First-principles data

At the DFT (r2SCAN) level, the (100) bismuth vanadium tetraoxide surface (space group #5) (9.5 Å slab) shows a valence band maximum below the vacuum level of 7.62 eV.
At the r2SCAN+rVV10 level, the (010) ZnCdMg2O4 surface (space group #8) (6.7 Å slab) shows a valence band maximum below the vacuum level of 5.85 eV.
According to rev-vdW-DF2, a sheet of SnGeS3 (space group #14) (2 monolayers) has a valence band maximum below the vacuum level of 5.70 eV.
According to hybrid DFT (HSE06), the (100) Al3YO6 surface (space group #15) (9.6 Å slab) has a valence band maximum below the vacuum level of 5.92 eV.
At the HISS+SOC level, the (0001) lanthanum sesquioxide surface (space group #167) (7.7 Å slab) shows a valence band maximum below the vacuum level of 4.43 eV.
At the r2SCAN+rVV10 level, the (010) In3BiSe6 surface (space group #11) (4.1 Å slab) shows a valence band maximum below the vacuum level of 5.97 eV.
According to r2SCAN+rVV10, the (100) Nb2SnBaO8 surface (space group #12) (9.0 Å slab) has a valence band maximum below the vacuum level of 6.26 eV.
According to DFT (r2SCAN), the (001) Pb2SrF6 surface (space group #71) (6.2 Å slab) has a valence band maximum below the vacuum level of 6.42 eV.
At the DFT (LDA) level, the (010) surface of Pb3Sn2S2Te3 (space group Cm) (8.7 Å film) shows a valence band maximum below the vacuum level of 4.83 eV.
At the TM level, a (001) film of RhNbO4 (about 13 Å thick (on the ordered crystal's own axes), with S for the outermost O) shows a valence band maximum below the vacuum level of 5.79 eV.
According to hybrid DFT (HSE06), the (001) ordered Ge0.2Si0.8 surface (space group #141) (H-terminated 6.8 Å slab) has a valence band maximum below the vacuum level of 5.65 eV.
At the rev-vdW-DF2 level, a sheet of LiO2Cl (space group P42/ncm) (1 layer) shows a valence band maximum below the vacuum level of 5.40 eV.
According to DFT-PBEsol, the (110) cadmium diarsenide surface (space group #33) (9.9 Å slab) has a valence band maximum below the vacuum level of 4.62 eV.
According to hybrid DFT (HSE06), the (001) SnTiS4 surface (space group #14) (6.1 Å slab) (remark: doubtful: the cells may differ in a second way, such as a distortion that only some of them made, so their differences needn't come from the stated change) has a valence band maximum below the vacuum level of 5.91 eV.
At the r2SCAN+D3(BJ) level, a sheet of Sn2TiSe6 (space group #12) (layer number N = 1) shows a valence band maximum below the vacuum level of 6.00 eV.
According to DFT (r2SCAN), the (110) surface of Rb2NaCrF6 (space group Fm-3m) (11.9 Å film) has a valence band maximum below the vacuum level of 5.28 eV.
At the DFT (LDA) level, the (110) Cs3BAs2 surface (space group #15) (13.5 Å slab) shows a valence band maximum below the vacuum level of 2.56 eV.
According to SOGGA, the (11-20) SnLiRbF6 surface (space group #149) (10.8 Å slab) has a valence band maximum below the vacuum level of 6.60 eV.
At the HISS level, the (11-20) ordered CdSe0.75Te0.25 surface (space group #160) (4.4 Å slab) shows a valence band maximum below the vacuum level of 6.45 eV.
According to mTASK, the (110) cadmium germanium nitride surface (space group #122) (8.6 Å slab) has a valence band maximum below the vacuum level of 5.33 eV.
At the DFT (r2SCAN) level, the (010) ZnSnO2 surface (space group #6) (15.3 Å slab) shows a valence band maximum below the vacuum level of 4.48 eV.
At the HISS level, a (11-20) film of PtY2As2 (roughly 8 angstroms thick, using the ordered phase's crystallographic axes) (remark: doubtful: this k-mesh is coarse for a metal) shows a valence band maximum below the vacuum level of 4.09 eV.
According to rVV10, a sheet of Pt4S3Se5 (space group Cm) (2 layers) (remark: doubtful) has a valence band maximum below the vacuum level of 5.00 eV.
According to DFT (r2SCAN), the (11-20) ZnCdMg2Te4 surface (space group #160) (11.2 Å slab) has a valence band maximum below the vacuum level of 5.74 eV.